Calculated properties

VGeSn (Fdd2, #43) / PW91 / magnetization M 0.22 μ_B/atom
MoVSe<sub>3</sub>Te (P3m1, #156), on the lattice of WMoSe3Te / rev-vdW-DF2 / magnetization M 0.14 μ_B/atom